Calculated properties

According to ωB97M-V//ωB97X-D3(BJ), gaseous Sb(SiMe3)Cl2 (name: dichloro(trimethylsilyl)antimony) has a weight of Sb-centered 5p orbitals in the vertical-ionization hole orbital of 47 %, a weight of Cl-centered 3p orbitals in the vertical-ionization hole orbital of 19 %, a weight of Si-centered 3p orbitals in the vertical-ionization hole orbital of 14 %, a weight of C-centered 2p orbitals in the vertical-ionization hole orbital of 7 %, a weight of Sb-centered 5s orbitals in the vertical-ionization hole orbital of 5 % and an rms radius of the hole orbital for vertical ionization of 2.2 Å.